Simulation summary

formula & symmetry & case & theory & lowest optical phonon at the zone centre (negative if imaginary) [cm⁻¹] \\
\hline
NbTa3Si4 & Pmmm & - & PET-OMat-S (machine-learned potential) & -93.75 \\
B11 AgZr & - & -0.5% biaxial strain in the (100) plane & PET-OMAD-S (machine-learned potential) & 127.0 \\
SrHfSb2Te2 & P4mm & - & PET-OMAD-S+D3(BJ) (machine-learned potential) & 72.65 \\
NaBiS2 (sodium bismuth sulfide) & R-3m & - & PET-OMat-S (machine-learned potential) & 84.01 \\
BN (boron nitride) & P-6m2 & -2.4% biaxial strain in the (0001) plane, other dimensions held & r2SCAN+rVV10 & 53.39 \\
NiPdPt2Ge4 & Pm & - & PET-OMat-S (machine-learned potential) & 60.66 \\
OsPAs & Pmn21 & at 4 GPa & GGA-PBE & 137.4 \\
ScTaO4 (scandium tantalate) & Pmn21 & - & GGA-PBEsol & 21.03 \\